DFT results

PBE run on Na2TaBiO6 (P4/mmm) finished: a-axis lattice constant = 4.080 Å, length of lattice vector c = 8.173 Å, D_calc = 6.490 g/cc, average distance from each atom to its closest neighbor = 2.168 Å, average distance d_avg from Bi to the 6 nearest atoms = 2.070 Å
PBE+D3(BJ) run on ordered PtS1.5Te0.5 (P3m1), N dopant on a S site (site 2 of 3), 1 out of 12 finished: a-axis lattice constant = 3.668 Å, length of lattice vector c = 9.457 Å, average distance from the impurity site to the 3 nearest atoms = 2.205 Å, ΔV/V (per-atom volumes) = -1.345 %
r2SCAN+rVV10 run on ordered GeS0.25Se0.5Te0.25 (Pm), Bi dopant on a Te site, 1 out of 4 finished: a-axis lattice constant = 4.518 Å, length of lattice vector b = 3.831 Å, length of lattice vector c = 11.25 Å, average distance from the impurity site to the 3 nearest atoms = 2.797 Å, ΔV/V (per-atom volumes) = 0.265 %
PBEsol run on bcc sodium finished: a-axis lattice constant = 4.173 Å, D_calc = 1.050 g/cc, average distance from each atom to its closest neighbor = 3.614 Å, average distance d_avg from Na to the 8 nearest atoms = 3.614 Å; vs experiment: a = 4.291 Å (bcc), density = 0.97 g/cm³ (bcc)
PBEsol run on TaSiC2 (P6_3mc) finished: a-axis lattice constant = 3.205 Å, length of lattice vector c = 10.98 Å, D_calc = 7.926 g/cc, average distance from each atom to its closest neighbor = 1.958 Å, minimum interatomic distance = 1.918 Å
PBE run on In3Ga3As5Sb (Cm), P dopant on an As site (site 2 of 5), 1 out of 15 finished: a-axis lattice constant = 14.10 Å, length of lattice vector b = 4.248 Å, length of lattice vector c = 12.14 Å, average distance from the impurity site to the 4 nearest atoms = 2.508 Å, ΔV/V (per-atom volumes) = -0.688 %
PBE run on Cd4Mg2S5Te (P3m1) finished: a-axis lattice constant = 4.225 Å, length of lattice vector c = 20.71 Å
PBE+D3(BJ) run on ordered W0.5Mo0.5Te2 (Pmn2_1) finished: a-axis lattice constant = 3.485 Å, length of lattice vector b = 6.293 Å, length of lattice vector c = 13.41 Å, D_calc = 8.923 g/cc, average distance from each atom to its closest neighbor = 2.738 Å, average interlayer spacing = 6.704 Å